DFT results

Crystal; Space group; Theory; Result
CaCo5Ge3; Cmcm; DFT (r2SCAN); "average Ca Bader charge 1.43 e; average Co Bader charge -0.09 e; average Ge Bader charge -0.33 e"
Ca2(C2O4)Cl2·2H2O; C2/m; DFT (r2SCAN); "average Ca Bader charge 1.66 e; average H Bader charge 0.61 e; average C Bader charge 1.75 e; average O Bader charge -1.29 e; average Cl Bader charge -0.77 e"